First-principles data

Within DFT (PBEsol), MgCoO2 in R-3m (at 4 GPa) is found to have a mean atomic volume of 9.0 Å3/atom.

cobalt(II) aluminate spinel was studied in SevenNet-l3i5 (machine-learned potential) (remark: not the ground state), where its mean atomic volume equals 9.8 Å3/atom.

Within WC, orthorhombic ordered W$_{0.5}$Mo$_{0.5}$ in Imma (-2.4% strain applied along the [010] axis) is found to have a calculated energy band gap of 0.00 eV.

Within DFT (PBEsol), antifluorite dipotassium hexachloroplatinate is found to have a lattice constant a of 9.712 angstrom, a ρ of 3.524 g/cm³ and an average distance from each atom to its closest neighbor of 2.564 angstrom. As measured, it has a = 9.73 Å (K2PtCl6 type) and a density of 3.5 g/cm³ (cubic, 298 K).

InGaAlN3 in Cm (-1% biaxial strain in the (001) plane) was studied in PBE0@PBE, where its calculated minimum direct band gap equals 3.146 eV.

Within SevenNet-l3i5 (machine-learned potential), rhombohedral CrTiCAs in R3m is found to have a mean atomic volume of 12.2 Å3/atom.

orthorhombic lead zirconate titanate 50/50 (Pb$_{2}$ZrTiO$_{6}$) in Pmm2 ((001) plane strained biaxially by -1%) was studied in DFT (PBEsol) (remark: without LO-TO splitting), where its highest-frequency Γ mode without LO–TO splitting equals 728 1/cm.

orthorhombic Cu$_{5}$NiSn$_{2}$ in Pmm2 was studied in DFT (r2SCAN), where its lattice constant a equals 4.294 angstrom, its cell length b equals 5.338 angstrom, its lattice parameter c equals 4.800 angstrom, its ρ equals 9.265 g/cm³, its average distance from each atom to its closest neighbor equals 2.600 angstrom and its shortest center-to-vertex distance in the Cu coordination polyhedron equals 2.562 angstrom.